Computed values

Compound & Case & Method & Remark & Log10 of the net rate per site in s⁻¹, ignoring competing reactions (150 °C) & Log10 of the net rate per site in s⁻¹, ignoring competing reactions (250 °C) & Log10 of the net rate per site in s⁻¹, ignoring competing reactions (350 °C) \\
\hline
Cu(100) (clean surface) & reaction [C4H9S]* + Ru(EtCp)2 → EtCp* + [C4H9S]Ru(EtCp) (Ru(EtCp)2 = bis(ethylcyclopentadienyl)ruthenium) at a full inhibitor layer of butanethiol (bound by BuSH → C4H9S* + ½ H2; 5.9 per nm²), less one molecule per cell,, lateral cell area 1.01 nm², under 10 Pa of gas & transition-state theory on rev-vdW-DF2//r2SCAN+rVV10 & not checked against measurements; a higher saddle may lie on the way; an inhibitor lifts off the surface, over an unknown barrier; crowded by its periodic images; from a constrained structure, not a true saddle; includes a rearrangement of the surface; the reference layer relaxed to a lower form; the separated products may be too high; the top may be a constrained point on the way into the layer; with estimated vibrations & -33.6 & -27.4 & -23.1 \\